DFT results

HSE06 on r²SCAN geometries predicts that a Ga atom (neighbours O at 1.83, 1.91, 1.91, 1.99 and 2.13 Å; H at 2.13 Å; nearest metal Ga at 2.89 Å; 2.13 Å from the defect) at interstitial H (charge 0; as H on metal; nearest metals In at 2.0 Å, Ga at 2.1 Å, Ga at 2.7 Å, Ga at 2.7 Å and In at 2.8 Å) in a-InGaZnO4 obtained at a quenching rate of 3 K ps⁻¹ (remark: a learned potential made the glass; the structure isn't a minimum in HSE06; this method's Ga and In couplings were 30 to 70% too small in two measured radicals; the isotropic part lacks core polarization; this form is never the stable one in HSE06) has a ⁶⁹Ga isotropic hyperfine coupling constant of -73.2 MHz, a principal value of A(⁶⁹Ga) with the smallest magnitude of -67.7 MHz, a ⁶⁹Ga hyperfine coupling A_yy (intermediate-magnitude principal value) of -75.7 MHz and a ⁶⁹Ga hyperfine principal value (largest in magnitude) of -76.2 MHz.